{"compound": "AlH(CH3)F adsorbate on the Al/Ru-terminated RuAl(110) facet", "method": "rev-vdW-DF2", "remark": "some starts fell apart, so it may be short-lived", "internal Al-F bond length of the adsorbate [Å]": 1.83, "internal Al-H bond length of the adsorbate [Å]": 1.93}